Crystal  Space group  System  Functional  Defect formation energy [eV]
tin hafnium molybdenum sulfide SnHf2MoS8  C2/m  neutral S monovacancy (next to 2 Hf and 1 Sn), 24-atom cell, from the pure elements  PBEsol  1.93